Computed values

A (010) slab of orthorhombic Cs2TeO4 in Pnma, orthorhombic was studied in r2SCAN, where its surface energy equals 0.22 J/m2.

Within r2SCAN, a (10-10) slab of hexagonal Yb2Fe3O7 in P63/mmc, hexagonal is found to have a surface energy of 0.95 J/m2.

A (111) slab of cubic Co9S8 in Fm-3m, cubic was studied in r2SCAN, where its surface energy equals 1.03 J/m2.

Within r2SCAN, a (0001) slab of trigonal ZrAl4C4 in P-3m1, trigonal is found to have a surface energy of 1.20 J/m2.

Within r2SCAN, a (105) slab of tetragonal Sr2Cu6As5 in I4/mmm, tetragonal is found to have a surface energy of 0.54 J/m2.

A (210) slab of cubic MgCuAs in F-43m, cubic was studied in r2SCAN, where its surface energy equals 0.91 J/m2.

A (100) slab of orthorhombic Au2O3 in Fdd2, orthorhombic was studied in r2SCAN, where its surface energy equals 1.50 J/m2.

Within r²SCAN+rVV10, the (11-1) surface of C6H5OF in P21 is found to have a surface energy of 0.15 J/m2.

Within r2SCAN, a (111) slab of orthorhombic Th4NiGe8 in Pmm2, orthorhombic (NM calculation) is found to have a surface energy of 1.12 J/m2.

Within r²SCAN+rVV10, a (110) slab of cubic ordered Ge0.75Si0.25Te in Pm-3m, cubic is found to have a surface energy of 0.45 J/m2.

Within r2SCAN, the (10-14) surface of ilmenite-type MgSnO3 in R-3 is found to have a surface energy of 1.31 J/m2.

A (110) slab of tetragonal Ti5Te4 in I4/m, tetragonal was studied in r²SCAN+rVV10, where its surface energy equals 0.60 J/m2.

A (001) slab of tetragonal BaCr2As2 in I4/mmm, tetragonal was studied in r2SCAN, where its surface energy equals 0.71 J/m2.

Within r2SCAN, a (001) slab of tetragonal Zr3GeO8 in I-42m, tetragonal is found to have a surface energy of 1.34 J/m2.

Within r2SCAN, the (11-1) surface of LiFe2I6 in C2/c is found to have a surface energy of 0.02 J/m2.

A (011) slab of orthorhombic Ti4Sn in Imma, orthorhombic was studied in r2SCAN, where its surface energy equals 1.71 J/m2.

A (110) slab of tetragonal Ba2CaSbO5F in I4mm, tetragonal was studied in r2SCAN, where its surface energy equals 1.20 J/m2.

A (0001) slab of rhombohedral Tl2NiMn2O6 in R-3, rhombohedral was studied in r²SCAN+U, where its surface energy equals 0.03 J/m2.

Within r²SCAN+rVV10, a (101) slab of monoclinic Sc5SiTe5 in C2/m, monoclinic is found to have a surface energy of 0.64 J/m2.

A (110) slab of double perovskite Ba2ScSbO6 was studied in r2SCAN, where its surface energy equals 1.46 J/m2.

The (21-30) surface of MgInCl3 in P63/mmc was studied in r²SCAN+rVV10, where its surface energy equals 0.18 J/m2.

Within r2SCAN, a (301) slab of tetragonal Mo2MnB2 in P4/mbm, tetragonal is found to have a surface energy of 3.24 J/m2.

Within r2SCAN, a (001) slab of monoclinic YFe3Al9 in C2/m, monoclinic is found to have a surface energy of 1.58 J/m2.

A (013) slab of orthorhombic Zr2Co2Zn in Immm, orthorhombic was studied in r2SCAN, where its surface energy equals 2.01 J/m2.

A (100) slab of tetragonal BaSrTi2O6 in P4/mmm, tetragonal was studied in r²SCAN+U, where its surface energy equals 1.19 J/m2.

A (10-11) slab of trigonal Mg3P2 in P-3m1, trigonal was studied in r2SCAN, where its surface energy equals 0.64 J/m2.

Within r2SCAN, the (310) surface of Cu2GeSe2S in Cmc21 is found to have a surface energy of 0.31 J/m2.

A (20-3) slab of monoclinic La4IrO7 in C2/m, monoclinic was studied in r2SCAN, where its surface energy equals 0.89 J/m2.

Within r2SCAN, a (111) slab of orthorhombic CuRuO4 in Pnc2, orthorhombic is found to have a surface energy of 0.82 J/m2.

A (010) slab of alacranite (As8S9) in P2/c, monoclinic was studied in r²SCAN+rVV10, where its surface energy equals 0.21 J/m2.

A (001) slab of orthorhombic Gd2Co2Al in Immm, orthorhombic was studied in r2SCAN, where its surface energy equals 1.05 J/m2.

Within r2SCAN, the (10-13) surface of Sm3Mg2Al in P-3m1 is found to have a surface energy of 1.08 J/m2.